a-TiO<sub>2</sub>-HfO<sub>2</sub>-Ta<sub>2</sub>O<sub>5</sub> (molar ratio 64.6:31.2:4.2); r2SCAN+rVV10 (remark: a learned potential made the glass); Born effective charge averaged over Hf atoms 5.34 e; Born effective charge averaged over O atoms -2.57 e; Born effective charge averaged over Ta atoms 6.37 e; Born effective charge averaged over Ti atoms 5.09 e
a-Bi<sub>2</sub>O<sub>3</sub>-PbO (molar ratio 33.3:66.7); r2SCAN+rVV10 (remark: a learned potential made the glass; the cells have voids); Born effective charge averaged over Bi atoms 3.64 e; Born effective charge averaged over O atoms -2.54 e; Born effective charge averaged over Pb atoms 2.74 e
a-Te<sub>60</sub>S<sub>32</sub>Ge<sub>8</sub>; r2SCAN+rVV10 (remark: a learned potential made the glass); Born effective charge averaged over Ge atoms 2.93 e; Born effective charge averaged over S atoms -1.78 e; Born effective charge averaged over Te atoms 0.54 e
a-Al<sub>2</sub>O<sub>3</sub>-P<sub>2</sub>O<sub>5</sub>-SiO<sub>2</sub>-B<sub>2</sub>O<sub>3</sub> (molar ratio 61.3:12.6:19.8:6.3); r2SCAN+rVV10 (remark: a learned potential made the glass); Born effective charge averaged over Al atoms 2.77 e; Born effective charge averaged over B atoms 2.19 e; Born effective charge averaged over O atoms -1.70 e; Born effective charge averaged over P atoms 3.53 e; Born effective charge averaged over Si atoms 3.15 e
a-SiO<sub>2</sub>-B<sub>2</sub>O<sub>3</sub>-K<sub>2</sub>O (molar ratio 77.3:12.9:9.8); r2SCAN+rVV10 (remark: a learned potential made the glass); Born effective charge averaged over B atoms 2.21 e; Born effective charge averaged over K atoms 1.18 e; Born effective charge averaged over O atoms -1.60 e; Born effective charge averaged over Si atoms 3.17 e
amorphous In41Zn40Hf19 oxide; r2SCAN+rVV10 (remark: a learned potential made the glass); Born effective charge averaged over Hf atoms 4.90 e; Born effective charge averaged over In atoms 3.27 e; Born effective charge averaged over O atoms -2.24 e; Born effective charge averaged over Zn atoms 2.14 e
amorphous Ge15Se50Te35; r2SCAN+rVV10 (remark: a learned potential made the glass); Born effective charge averaged over Ge atoms 2.54 e; Born effective charge averaged over Se atoms -1.10 e; Born effective charge averaged over Te atoms 0.49 e
a-Al<sub>2</sub>O<sub>3</sub>-Y<sub>2</sub>O<sub>3</sub>-SiO<sub>2</sub> (molar ratio 47:27:26.1); r2SCAN+rVV10 (remark: a learned potential made the glass); Born effective charge averaged over Al atoms 2.74 e; Born effective charge averaged over O atoms -1.95 e; Born effective charge averaged over Si atoms 3.16 e; Born effective charge averaged over Y atoms 3.62 e